Within transition-state theory on rev-vdW-DF2//r2SCAN+rVV10 (no better than guessing on published processes), the initial uptake of MoF6 after the inhibitor aniline (100 Pa; a layer with a one-molecule gap in each cell wherever it stays) on bare W(110) versus amorphous Si3N4 with 4.3 NH2 and 4.3 NH per nm² (precursor at 10 Pa) (remark: this method missed its lab check on sticking probabilities; first steps on ideal surfaces, not a film's selectivity; one patch of a glass that a learned potential made; the slab has a lower form; this approach missed its lab check on selectivity; uptake on W(110) is rough) is found to have a log10 of the uptake selectivity for W(110) over Si3N4 (ratio of rates) at 250 °C of 2.2, a log10 of the uptake selectivity for W(110) over Si3N4 (ratio of rates) at 400 °C of 2.9 and a log10 of the uptake selectivity for W(110) over Si3N4 (ratio of rates) at 550 °C of 3.3.